Within DFT-r2SCAN, the Br(P) defect in cubic BP is found to have a shortest Br–B separation, defect charge +1 of 2.17 Å, an off-center displacement of Br (charge state +1) of 0.02 Å, a shortest Br–B separation, defect charge 0 of 2.16 Å and an off-center displacement of Br (charge state 0) of 0.02 Å.
The Br(C) defect in B4 C1 in Cm (substitutional site 2a, coordination number 4 with B ligands, mean bond length at the site 1.56 Å) was studied in DD-RSH-CAM (remark: this charge state isn't settled), where its shortest Br–B separation, defect charge +3 equals 1.93 Å, its off-center displacement of Br (charge state +3) equals 0.43 Å, its shortest Br–B separation, defect charge +2 equals 1.93 Å, its off-center displacement of Br (charge state +2) equals 0.44 Å, its shortest Br–B separation, defect charge 0 equals 1.93 Å and its off-center displacement of Br (charge state 0) equals 0.41 Å.